DFT results

reaction Ru(C6H6)(tmm)* → Ru(CH2C(CH)CH2)(C6H6)* + H* on Ru(0001) precovered with 12.6 O per nm², 1.59 nm² cell, tmm: trimethylenemethane | harmonic transition-state theory on r2SCAN+rVV10//rev-vdW-DF2 (remark: the same calculation in rev-vdW-DF2 missed its lab check on clean surfaces' barriers; includes a transfer of charge that depends on the cell, and is probably overstated; the barrier may be too low, as DFT didn't follow the whole path) | base-10 logarithm of the forward reaction rate constant in s⁻¹ at 200 °C 5.1 | base-10 logarithm of the forward reaction rate constant in s⁻¹ at 300 °C 6.3 | base-10 logarithm of the forward reaction rate constant in s⁻¹ at 400 °C 7.2